Within r2SCAN, MgSc2Ga2O7 (Pm) is found to have a net spin moment of 0.0 μB/atom. Within r2SCAN+U, As2O7W (P21, #4) is found to have a net spin moment of 0.0 μB/atom. Within r2SCAN+rVV10, GeS4Sb2 (R-3m, #166) is found to have a net spin moment of 0.0 μB/atom. AlNaSe2 (I-42d, #122) was studied in r2SCAN, where its net spin moment equals 0.0 μB/atom. Within r2SCAN, Hf6N (P-31m, #162) is found to have a net spin moment of 0.0 μB/atom. Within LDA, Heusler Ga2IrLi is found to have a net spin moment of 0.0 μB/atom. Within r2SCAN+rVV10, HMg8N6Na2P8RbTh6 (R3m, #160) is found to have a net spin moment of 0.0 μB/atom. Na3Ir4Si4 (I4/mmm) was studied in r2SCAN, where its net spin moment equals 0.0 μB/atom. Within PBEsol, CeGeSn (Cmcm, #63) (remark: the magnetic order is undecided) is found to have a net spin moment of 0.1 μB/atom. Within HSE06+D3, MgAl2Te2Se2 (R-3m) is found to have a net spin moment of 0.0 μB/atom. Within r2SCAN+rVV10, Ge2OSe6Sr2Zn (P-421m, #113) is found to have a net spin moment of 0.0 μB/atom. Dy3YN4 (P63/mmc) was studied in r2SCAN (remark: 4f moments left out), where its net spin moment equals 0.0 μB/atom.